First-principles data

Crystal & Space group & Method & V/N [Å³ per atom] \\
\hline
trigonal Ag1 C1 Cu1 & P3 & r²SCAN & 12.9 \\
rhombohedral Cu1 Fe1 O5 Rh2 & R3m & r2SCAN+U & 11.3 \\